DFT results

Q: What does MACE-MPA-0 (machine-learned potential) give for Zr3Ta4C7 (space group #160)?
A: The volume is 12 Å^3/atom.

Task: estimate the DFT-PBEsol result for Co2RuNi2Al5 (space group #99) ([001] axis strained uniaxially by -3%).
Answer: volume 12 Å^3/atom